r²SCAN+rVV10 run on HfO2(-111) (monoclinic, fluorinated, F coverage 18.3 nm⁻²), surface Hf atom (bonded to 4 F and 4 O; 2.3 Å below the adsorbate-free surface's top heavy atom) beside intact adsorbed H2O2, adsorbate coverage of 0.76 per nm² (remark: the surface is metastable, as it has a lower form; a bond of the surface opens) finished: smallest bonded Hf–F distance = 1.95 Å, longest Hf-F bond distance = 2.22 Å, smallest bonded Hf–O distance = 2.08 Å, longest Hf-O bond distance = 2.36 Å